First-principles data

Sb-doped β-Ga2O3 (C2/m, 4.17% of Ga sites substituted, 1.6×10²¹ cm⁻³), charge-neutral periodic doping, site bonded to 6 oxygen atoms, cell fixed to the undoped r2SCAN lattice, dopant site symmetry m, no spin-orbit interaction by TASK on r²SCAN geometries (remark: not checked against measurements; another form is close in energy, and other methods may prefer it) → v_doped/v_undoped (conduction band velocity, supercell folding corrected, at the filling level for one electron per dopant) 0.95, unfolded conduction-band spectral weight at the Fermi level expected for one electron per dopant 84 %, site-projected CB weight on Sb (at the filling level for 1 electron/dopant) 2.7 %, projected weight of the undoped conduction band on the atom to be replaced, at the level one electron per dopant would reach 2.1 %
α-quartz silicon dioxide, complex formed by a fluorine interstitial and a tin-on-silicon substitution, charge 0, spin 1/2, about C1 symmetry, nucleus: Si with 4 O at 1.60 to 1.62 Å, 3.98 Å from the atom with the most spin by r²SCAN on HSE06 geometries (remark: HSE06, which gave the structure, may spread the hole too far; the isotropic part lacks core polarization) → Si-29 contact hyperfine constant 1.14 MHz, ²⁹Si dipolar hyperfine coupling T (A∥ = a_iso + 2T) -0.18 MHz
aqueous-phase Sc–N bond scission by HF + H3O⁺ in the ScN model cluster Sc(OH)2(H2O)-NHSc(OH)2(H2O), 3 more waters included explicitly, 1 mol dm⁻³ etchant with its components already associated, metal first takes up the new ligand by ωB97M-V/SMD//B3LYP-D4 (remark: this method missed its lab check; rough, as its top isn't a saddle; the metal has fewer neighbors than in many solids, so may react far more easily than its film; the metal may hold too few waters; ωB97M-V's barriers on metals are below measured ones; forms with a further bridge, which can be much lower, were left out) → ΔE‡_elec(gas) contribution to ΔG‡ (25 °C) 93.9 kJ mol⁻¹, continuum solvation contribution to ΔG‡ at 25 °C -26.4 kJ mol⁻¹, ΔZPE‡ at 25 °C -0.7 kJ mol⁻¹, thermal enthalpy contribution to ΔG‡ at 25 °C -1.6 kJ mol⁻¹, entropic contribution (−TΔS‡) to the Gibbs free energy of activation at 25 °C 3.1 kJ mol⁻¹
amorphous oxide with a metal composition of In:Ga:Zn = 4:2:3, O atom (neighbours Ga at 1.83 Å (which has 3 O), Zn at 2.17 Å (4 O), In at 2.21 Å (5 O), In at 2.22 Å (6 O); 3.08 Å from the defect) at an O vacancy (charge +1; the missing O was bonded to 1 In, 1 Ga and 2 Zn; nearest metals Ga at 1.7 Å, Zn at 2.1 Å, Zn at 2.2 Å, In at 2.4 Å and Zn at 3.5 Å) by HSE06 on r²SCAN geometries (remark: not checked against measurements; a learned potential made the glass; this form is never the stable one in HSE06) → A_iso(¹⁷O) -30.8 MHz, ¹⁷O hyperfine tensor eigenvalue closest to zero -19.4 MHz, intermediate-magnitude principal value of the ¹⁷O hyperfine tensor -19.8 MHz, principal ¹⁷O hyperfine coupling constant of largest magnitude -53.2 MHz
one tin atom incorporated on the tantalum sublattice of TaSi2 at 0.8 Å below the silicon-terminated (10-12) face, structural relaxation displaces tin from the site by rev-vdW-DF2 (remark: this method missed its lab check on pure metals) → substitution energy E_sub (Sn from solid α-Sn, Ta to solid Ta) 1.52 eV
L12 ScGa3, (110) single crystal, in-plane transport perpendicular to [001], fully diffuse surface scattering (p = 0) by r²SCAN + a Boltzmann size-effect model (remark: not checked against measurements; its bulk resistivity comes from a calculation that missed its lab check) → 295 K resistivity of a square nanowire, 5 nm × 5 nm cross-section 28.8 uOhm cm, 295 K resistivity of a square nanowire, 10 nm × 10 nm cross-section 20.8 uOhm cm, 295 K resistivity of a square nanowire, 20 nm × 20 nm cross-section 16.6 uOhm cm
free-standing ZrO2 slab (parent phase: monoclinic P21/c, orientation: (001), cation layers: 6), 1 NH3(ads) per side per cell, cell area 27 Å² by one-shot HSE06 on r²SCAN+rVV10 orbitals and geometries (remark: this method missed its lab check; sensitive to the arrangement of H; the k-mesh can miss a band edge) → ionisation energy I from bulk E_v (mean of top and bottom faces) 7.24 eV
atomic F adsorbed on TiN(111), with a full layer of O in the places of the next N, adsorbate surface density 1.08 × 10¹⁸ m⁻² by RPBE (remark: not checked against measurements; an idealized termination; a bond of the surface opens) → adsorption energy, negative when adsorption is favourable -5.07 eV, adsorption energy relative to ½ F2 -4.09 eV
gaseous SbCl2(OtBu) by PBE0-D3(BJ) → magnitude of the dipole moment 2.04 D, energy of the highest-lying occupied molecular orbital -8.17 eV, computed HOMO-LUMO separation 6.73 eV, E_ZPE 336.3 kJ mol⁻¹, absolute entropy at 298 K (standard state) 449 J/(mol K), harmonic wavenumber of the most intense infrared absorption 972 cm⁻¹
aqueous conversion of [Ce(C6H4O2)(H2O)6]⁺ (dodecahedral, doublet, ligand bound by 2 phenolic O) to [Ce(C6H4O2)(H2O)5]⁺ (pentagonal bipyramidal, doublet, ligand bound by 2 phenolic O), balanced by liquid water; ligand, in any protonation state: catecholate by ωB97M-V/SMD//B3LYP-D4 with 12 explicit outer waters and a learned potential's vibrations (remark: not checked against measurements; unsure by about 10 kJ/mol) → ΔG° at 25 °C 27.0 kJ mol⁻¹
gaseous CHF=CF⁺, singlet, cation of: 1,2-difluorovinyl radical by r²SCAN-D4//ωB97X-D3(BJ) (remark: a ground state's spin is unsure) → E(triplet) − E(singlet) -0.05 eV
gas-phase DEA pathway of Al(CF3)3 with Al(CF3)2⁻ as the ionic fragment and CF3 as the neutral fragment by r²SCAN-D4//ωB97X-D3(BJ) (remark: not checked against measurements) → thermochemical threshold at 0 K 0.51 eV
bare Mo(110), ordered monolayer of the phosphonic acid C11H25O3P (R-PO(OH)2 → RPO3H* + ½ H2, R = undecyl), 4.09 molecules per nm², 2 per cell by r²SCAN+rVV10 on rev-vdW-DF2 geometries (remark: this kind of calculation missed its lab check; such changes were mostly too negative) → work-function modification Δϕ due to the coating -2.45 eV
decomposition of adsorbed BHN(C(CH3)(NCH3))(CH3) to adsorbed N,N'-dimethylacetamidinate and adsorbed BH over Ru(10-15), Me-amd: N,N'-dimethylacetamidinate by RPBE//rev-vdW-DF2 (remark: a bond is so stretched that an adsorbate may be little more than its pieces; the barrier may be far too high, as the path may not begin at the reactant's lowest pose) → activation energy from the adsorbed reactant 0.68 eV
monoclinic hafnia (P2_1/c), boron interstitial, total magnetic moment 1 μB for q = +2 and 0 μB for q = +1, metastable configuration at q = +1 by DD-r²SCAN (remark: one charge is never the lowest (negative U); such values missed their lab check) → E_rel (q = +2, from the q = +1 geometry) 1.60 eV, Huang–Rhys factor in charge state +2, starting from the geometry of charge state +1 45, effective phonon energy ħΩ in charge state +2, along the +2/+1 configuration coordinate 32 meV, E_rel (q = +1, from the q = +2 geometry) 1.47 eV, Huang–Rhys factor in charge state +1, starting from the geometry of charge state +2 38, effective phonon energy ħΩ in charge state +1, along the +2/+1 configuration coordinate 34 meV
breakdown of the acetylacetonate complex Al(N(CH3)2)2(acac) into Al(N(CH3)2)(acac) and N(CH3)2 (all adsorbed) on the aluminum/iridium-terminated (110) face of IrAl, acac: acetylacetonate by r²SCAN+rVV10//rev-vdW-DF2 (remark: this method puts whole depositions too far uphill) → surface reaction energy ΔE, each adsorbate in its own cell -0.23 eV
4H-silicon carbide, cobalt interstitial, 4H polytype, charge 0, spin 1/2, about Cs symmetry, nucleus: Co with 4 C at 1.94 to 2.03 Å and 6 Si at 2.20 to 2.32 Å, part of the defect and with the most spin by PBEsol on HSE06 geometries (remark: transition-metal guests' couplings missed their lab check; this charge is never the stable one; the orbital term is left out, and may be large) → isotropic hyperfine coupling constant of ⁵⁹Co -78.8 MHz, axial hyperfine interaction constant b for Co-59 (A∥ = a + 2b) -89.7 MHz
Ge (germanium), boron interstitial, charge state +1, free-carrier scattering neglected, defect concentration 1 × 10²⁰ cm⁻³, T = 300 K, RTA by PBEsol (partly with r²SCAN force constants) + T-matrix and Boltzmann transport (remark: the same calculation in r2SCAN missed its lab check on dopants that give free carriers; from a small supercell, whose images affect the defect strongly; the host's gap nearly or wholly closes in this functional; the force constants are rough) → ν at 50% cumulative κ_L 0.94 THz, MFP below which phonons contribute 50% of the lattice thermal conductivity 1000 nm
amorphous InGaZnO4, O atom (neighbours Ga at 1.89 Å (which has 4 O), Zn at 1.99 Å (4 O), Zn at 2.12 Å (4 O), In at 2.25 Å (4 O); 5.79 Å from the defect) at an O vacancy holding one H (charge 0; as H on metal; the missing O was bonded to 2 In and 1 Ga; nearest metals Ga at 2.1 Å, Ga at 2.3 Å, In at 2.5 Å, In at 2.7 Å and In at 3.4 Å) by HSE06 on r²SCAN geometries (remark: a learned potential made the glass; it may ionize in a larger cell; this form is never the stable one in HSE06) → spin-up minus spin-down s-electron count in the atomic PAW sphere 0.018 electrons, p component of the local spin magnetization in the PAW sphere 0.056 electrons
HCOO on Co(0001), A = 0.85 nm² by rev-vdW-DF2 → work function for an areal density of 8.2 adsorbates per nm² 4.95 eV, average net Bader charge on each adsorbate at 8.2 nm^-2 -0.59 e, work function for an areal density of 9.4 adsorbates per nm² 5.52 eV, average net Bader charge on each adsorbate at 9.4 nm^-2 -0.59 e, work function for an areal density of 10.6 adsorbates per nm² 6.09 eV, average net Bader charge on each adsorbate at 10.6 nm^-2 -0.58 e
F_O in the TiN(001)–m-HfO2(010)–TiN(001) capacitor stack with 7.5 surplus O per nm², interface #1, 1.6 Å from the electrode's outermost atomic layer, first shell of 1 Hf and 1 Ti, 9.4×10¹³/cm² by HSE06 (remark: one site in one model; only its sign was checked against measurements) → electron barrier shift (positive for an increase in effective work function) -0.09 eV
gas-phase dissociative ionization e⁻ + TiMeCl2 → TiCl2 + CH3⁺ + 2 e⁻ by r²SCAN-D4//ωB97X-D3(BJ) (remark: not checked against measurements) → thermochemical threshold at 0 K 12.66 eV
CO⁺ formation by elimination of neutral MnBr(CO)2 from gas-phase MnBr(CO)3⁺ by ωB97M-V//ωB97X-D3(BJ) (remark: not checked against measurements; far from the other functionals) → energy of dissociation at 0 K 8.02 eV
a-InZnO (In:Zn = 1:5), O atom (neighbours Zn at 1.90 Å (which has 4 O), Zn at 1.92 Å (4 O), Zn at 1.96 Å (4 O), In at 2.22 Å (5 O)), quenched, defect-free, sample ID 1 by LAK ΔSCF on r²SCAN geometries (remark: not checked against measurements; a learned potential made the glass) → O 1s core-level shift (CLS) from the mean O binding energy in the pristine film 0.66 eV